Crystal & Case & Method & Remark & Half the slab's total excess 2D stress along the 3.23 Å lattice vector (tensile positive) [N/m] & Excess stress per surface transverse to the 3.23 Å cell edge (positive values tensile) [N/m] & Magnitude of the excess stress σxy per face (x along the 3.23 Å cell edge) [N/m] \\
\hline
freestanding (0001)-oriented film of wurtzite ZnO (P63mc, 2 cation layers thick) & bare, faces named by its polarization as cut & r2SCAN+rVV10 & not checked against measurements; the film left that phase as it relaxed, and what it became depends on the search & -3.06 & -3.06 & 0.00 \\